Task: estimate the ωB97M-V/C-PCM//B3LYP-D4 result for the aqueous cleavage of the Si-N bond of Si(OSiH3)2(NH2)-NHSiH3 (a cluster model of silicon oxynitride) by HO2⁻ (keeping its O-O bond) (with 3 extra explicit water molecules and 1 M etchant, via an associative route) (remark: this method missed its lab check; the vibrations don't confirm a saddle).
Answer: free energy of the Si–O bond-forming transition state TS1 relative to the isolated reactants at 25 °C 35.8 kJ mol⁻¹

Task: estimate the HSE06 result for antisite arsenic on the gallium sublattice next to boron replacing gallium (As_Ga–B_Ga) in ZB gallium arsenide (lowest-energy configuration for each charge state).
Answer: lowest principal elastic dipole moment at charge 0 (positive sign: defect expands the lattice) -11.3 eV, intermediate eigenvalue of the elastic dipole tensor in charge state 0 (positive for lattice expansion) -9.0 eV and P1 in the 0 charge state (elastic dipole principal values ordered P1 ≥ P2 ≥ P3, positive for dilatation of the crystal) 1.9 eV